Calculated properties

HSE06 predicts that a near-interface As vacancy at Al2O3 on As-terminated GaAs(001) (3.6 Å into the GaAs from interface 1, the upper As-terminated (001) face of GaAs against Al2O3, at a site bonded to 4 Ga) (remark: one site in one model; one charge is only metastable; includes a wider rearrangement of the stack; the defect moves or rebonds away from this site; this method missed its lab check) has a thermodynamic charge-state transition energy (+3/+1) from the valence band top of GaAs of -0.14 eV, an E_CBM(GaAs) − ε(+3/+1) of 1.39 eV, a thermodynamic charge-state transition energy (+3/+1) measured from the valence band top of amorphous Al2O3 of 3.82 eV, an E_CBM(a-Al2O3) − ε(+3/+1) of 1.62 eV, a thermodynamic charge-state transition energy (+2/+1) from the valence band top of GaAs of -0.51 eV and an E_CBM(GaAs) − ε(+2/+1) of 1.76 eV.